compound & symmetry & system & method & remark & result \\
\hline
gas-phase reaction GeMe3(OMe) → GeMe3 + OMe & - & - & PBE0-D3(BJ) & - & r(Ge-O), leaving ligand, reactant geometry 1.792 Å; total Mayer-Wiberg bond order to the leaving ligand 0.75; relaxed force constant (1/compliance constant) of the scissile bond 349 N/m; Σq_Bader over the atoms of the leaving ligand, reactant state -0.67 e; unrelaxed electronic dissociation energy 391 kJ/mol \\
electron-induced loss of a singly charged oxygen cation from gas-phase SbOF leaving neutral SbF and 2 free electrons & - & - & ωB97M-V//ωB97X-D3(BJ) & not checked against measurements & thermochemical threshold E$_{th}$(0 K) 18.38 eV \\
gas-phase dissociative electron attachment e⁻ + (CF3)2C=CH2 → CF3CCH2⁻ + CF3 & - & parent molecule: hexafluoroisobutene & PBE0-D3(BJ)//ωB97X-D3(BJ) & not checked against measurements & thermochemical threshold E$_{th}$(0 K) 2.59 eV \\
Rh & Fm-3m & randomly located oxygen interstitial defects (O_i), defect-to-lattice-site ratio 2.9:100 & LDA on PBEsol geometries & - & electronic density of states at the Fermi energy, N(E$_F$) 1.3 states/(eV atom) \\
a free-standing (101) film of 8 cation layers cut from polar orthorhombic (Pca21) ZrO2 & - & polar axis c, with 2 × (O replaced by 2 F) on each face per 37 Å² cell & r²SCAN+rVV10 & not checked against measurements; it may have no barrier to the lower form; only metastable & Δd_7,8/d$_{bulk}$ (cation layers counted from the positive-polarization face) 0.2 % \\
substitutional F at the O site in a-InGaZnO with In:Ga:Zn = 3:2:1 & - & charge -1, as a fluoride ion, with two electrons trapped near it, with F bonded to Ga at 2.18 Å, In at 2.26 Å, In at 2.30 Å & r2SCAN & a learned potential made the glass & highest harmonic wavenumber of the defect with the host atoms frozen 291 cm⁻¹; net Bader charge of that fluorine atom -0.81 e \\
monoclinic HfO$_2$ & - & F$_{O}$–V$_{O}$ center, on O bonded to 4 Hf at 2.20 Å on average and O bonded to 3 Hf at 2.08 Å on average, magnetization 1 μB per cell at charge +2 and 0 μB per cell at charge +1, not the lowest-energy form at charge +2 & HSE06 & the pair isn't bound at some charges; such energies were too low in their lab check & vertical luminescence energy for conduction-band electron capture, initial defect charge +2 1.31 eV; E$_{abs}$ for electron photoemission to the conduction band from q = +1 (vertical) 3.31 eV \\
N-doped Cu Σ5 (310)[001] symmetric tilt grain boundary (fcc) & - & one Cu atom replaced by solute per 0.81 nm² of GB, 1.0 Å from the boundary plane & r2SCAN & this method missed its lab check; the solute relaxes over 1 Å off that site & E$_{seg}$ relative to an interstitial site in bulk Cu (negative if bound) -0.14 eV \\
AlN(0001):H & - & reaction AlCl3(g) + H* → AlCl2* + HCl(g) (exchange with a surface group; the molecule's Cl atom bonds to the surface group's H atom, and the rest of the molecule stays on the surface) at a surface Al atom, fractional H surface coverage 0.75, slab supercell with 1.00 nm² surface area per side & r²SCAN+rVV10 & not checked against measurements & reactant adsorption energy (negative if bound) -3.11 eV; ΔE$_{rxn}$ from the separated reactants to the separated products -0.39 eV; reaction energy excluding product desorption (separated reactants to adsorbed products) -0.73 eV; energy of desorption of the gaseous product 0.34 eV \\
Ge & - & S$_{Ge}$–O$_{i}$ center, using measured cell parameters, net charge +2 & r2SCAN & - & average Bader charge of 2 Ge atoms 4.0 Å from the defect center 0.01 e; Bader effective charge of an individual Ge atom at a distance of 4.7 Å from the defect center 0.00 e; average Bader charge of 2 Ge atoms 4.8 Å from the defect center 0.00 e; Bader effective charge of an individual Ge atom at a distance of 5.0 Å from the defect center -0.02 e; Bader effective charge of an individual Ge atom at a distance of 5.3 Å from the defect center 0.00 e \\
bare (110) face of tungsten & - & reaction [C5H7O2]* + HfCp(OMe)3 → OMe* + [C5H7O2]Hf(C5H5)(OMe)2* (HfCp(OMe)3 = (cyclopentadienyl)trimethoxohafnium) at a full inhibitor layer of acetylacetone (enol) (bound by Hacac → C5H7O2* + ½ H2; 2.7 per nm²), A = 1.48 nm², P = 10 Pa & transition-state theory on r²SCAN+rVV10 & not checked against measurements; with estimated vibrations & log10 A (s⁻¹), reaction from the adsorbed state, 250 °C 7.1; base-10 logarithm of the unimolecular rate constant from the adsorbed state in s⁻¹ at 250 °C -12.5 \\
a-InGaZnO$_4$ & - & O atom (neighbours Ga at 1.89 Å (which has 5 O), Zn at 1.99 Å (4 O), Zn at 2.06 Å (4 O), Ga at 2.10 Å (5 O); 2.58 Å from the defect) at an O vacancy holding two H (charge +1; as two H on metals; the missing O was bonded to 2 In, 1 Ga and 1 Zn; nearest metals Ga at 2.1 Å, In at 2.2 Å, Zn at 2.3 Å, In at 2.5 Å and Zn at 3.2 Å) & r2SCAN & a learned potential made the glass; the structure isn't a minimum in HSE06; this form is never the stable one in HSE06 & spin-up minus spin-down s-electron count in the atomic PAW sphere 0.003 electrons; on-site p spin magnetisation within the PAW radius 0.078 electrons \\